orthorhombic Hg$_4$SSe$_3$ (space group Pmm2), phosphorus dopant on a selenium site (P$_\text{Se}$) (site 1 of 2), sublattice concentration 1/12 / hybrid DFT (HSE06) (remark: doubtful: it includes the strain energy of another functional's geometry) / ΔE$_{sub}$: 1.74 eV
Cs2Li2ZrSe4 (space group C222), As substituting for Se, 1 in 16 / PET-OMat-S+D3(BJ) (machine-learned potential) / ΔE$_{sub}$: 2.59 eV